Computed values

Q: What does PBE+U give for AlCo3Li4O8 (R-3m, no. 166)?
A: The lattice constant a is 5.650 Å and the lattice constant c is 14.21 Å.

Q: What does DFT-PBE give for AlCo2CuO4 (C2/m, no. 12) (-1% (001) biaxial strain)?
A: The lattice constant a is 11.49 Å, the lattice constant b is 2.851 Å, the lattice constant c is 5.011 Å, the density is 5.556 g/cm³, the mean distance to the nearest neighbour is 1.880 Å and the shortest distance from Al to its first shell of neighbours is 1.856 Å.